Q: What does HSE06 give for SrAg₂SiSe₄ in I-42m?
A: The calculated smallest direct gap is 1.772 eV.

Task: estimate the PET-OMAD-S (machine-learned potential) result for GaAl₂BP₄ in Pm.
Answer: energy of formation -0.37 eV per atom